Task: estimate the DFT (r2SCAN) result for a Li substitutional on Hf (LiHf) in monoclinic hafnium oxide in P21/c (net charge -3 e) (remark: rough, as an atom is too loosely held to be harmonic).
Answer: stretching force constant between Li and O (the nearest O) 1.5 eV/Å², stretching force constant between Li and O (the 2nd nearest O) 0.4 eV/Å², stretching force constant between Li and O (the 3rd nearest O) -0.5 eV/Å², stretching force constant between Li and O (the 4th nearest O) -1.0 eV/Å², stretching force constant between Li and O (the 5th nearest O) -1.1 eV/Å² and stretching force constant between Li and O (the 6th nearest O) -1.0 eV/Å²